CaDyReH₆ (#216) was studied in r²SCAN, where its formation energy from the elements equals -0.65 eV/atom.

Rb₈CdBr₁₀F₄₀ (#97) was studied in r2SCAN+rVV10, where its formation energy from the elements equals -1.69 eV/atom.

In(SH)S (Pmn21) was studied in r²SCAN, where its formation energy from the elements equals -0.53 eV/atom.

Within r²SCAN, Bi₂SnTe₂ (#166) is found to have a formation energy from the elements of -0.10 eV/atom.

Na4WMo3O14 (P1) was studied in r2SCAN+rVV10, where its formation energy from the elements equals -2.23 eV/atom.

Within r2SCAN+rVV10, Ca₃UN₄ (#139) is found to have a formation energy from the elements of -1.55 eV/atom.

Within r2SCAN+rVV10, SrGeCl₄ (#31) is found to have a formation energy from the elements of -1.91 eV/atom.

Within HSE, CsSc(CO₃)₂ (#166) is found to have a formation energy from the elements of -2.20 eV/atom.

CsTl₂VO₄ (#121) was studied in r2SCAN+rVV10, where its formation energy from the elements equals -1.89 eV/atom.

Within r²SCAN, CaMgPt (#62) is found to have a formation energy from the elements of -0.87 eV/atom.

tritellurium dichloride (#13) was studied in r2SCAN+D4, where its formation energy from the elements equals -0.36 eV/atom. Measurements on Te3Cl2 (P21/c) find a formation enthalpy of -0.31951 eV/atom (298.15 K, e.m.f.).

CaAg₂Ge₂ (#139) was studied in r²SCAN, where its formation energy from the elements equals -0.32 eV/atom.

Mo₂Al (#139) was studied in r²SCAN, where its formation energy from the elements equals -0.17 eV/atom.

ZrTiGeH (I4/mmm) was studied in r²SCAN, where its formation energy from the elements equals -0.68 eV/atom.

Within r²SCAN, Ta₂VSiC (#63) is found to have a formation energy from the elements of -0.66 eV/atom.

ZrSn(BO₃)₂ (#148) was studied in r²SCAN, where its formation energy from the elements equals -2.62 eV/atom.